First-principles data

| Compound | Symmetry | Theory | Magnetic moment [μB/atom] |
|---|---|---|---|
| Cu2FeAlO4 | P-3m1 | r2SCAN+U | 0.0 |
| NaV₃(PO₄)₃ | No. 46 | r2SCAN+U | 0.0 |
| Hf6MnAs2 | P-62m | DFT-r2SCAN | 0.0 |
| Ba₃Sr₅Cu₄Co₄O₂₄ | No. 8 | r2SCAN+U | 0.0 |
| SrEuF4 | P4/mmm | DFT-r2SCAN | 1.2 |
| Rb₂NbI₂Cl₄ | No. 69 | r2SCAN+rVV10 | 0.0 |
| MnFeF5 | C2/c | r2SCAN+U | 0.0 |
| Zr₅Hg₃ | No. 123 | DFT-r2SCAN | 0.0 |
| MnRu4Al3 | Pmmm | DFT-r2SCAN | 0.3 |
| Cs2Cu(SeO4)2 | P-1 | DFT-r2SCAN | 0.0 |
| Fe3(PO4)4 | P21/c | r2SCAN+U | 0.5 |
| Ni6ZnIn | P4/mmm | DFT-r2SCAN | 0.3 |
| KCu₂F₅ | No. 15 | DFT-r2SCAN | 0.0 |
| NpCl₆ | No. 148 | r2SCAN+rVV10 | 0.0 |
| Ta₄Cr₉ | No. 166 | DFT-r2SCAN | 0.0 |
| copper metavanadate | No. 15 | DFT-r2SCAN | 0.0 |
| Sr₁₂Ga₆Sn | No. 204 | DFT-r2SCAN | 0.2 |
| HfTaCr | Imma | DFT-r2SCAN | 0.0 |
| ZrNi₅ | No. 65 | DFT-r2SCAN | 0.2 |
| Ba₄Ga₃Ge | No. 25 | DFT-r2SCAN | 0.0 |
| TiFe6Ge | P4/mmm | DFT-r2SCAN | 1.7 |
| BaF₃ | No. 11 | DFT-r2SCAN | 0.2 |
| RbPdRu₂O₈ | No. 12 | DFT-r2SCAN | 0.0 |
| Ce₂Co₄GeP₃ | No. 115 | DFT-r2SCAN | 0.1 |
| Ba₃ZnIn | No. 14 | DFT-r2SCAN | 0.0 |
| Np₂BrCl₅ | No. 6 | r2SCAN+U | 1.0 |
| TaMnRu₂ | No. 225 | DFT-r2SCAN | 0.0 |
| Ra₂VF₆ | No. 14 | r2SCAN+U | 0.3 |
| MnSiF6·6H2O | P-3 | r2SCAN+U+rVV10 | 0.2 |
| VIrPt2 | Ama2 | DFT-r2SCAN | 0.0 |
| Sc2Mn3Si4 | P21/c | DFT-r2SCAN | 0.0 |
| VMnCoRu | No. 216 | DFT-r2SCAN | 1.2 |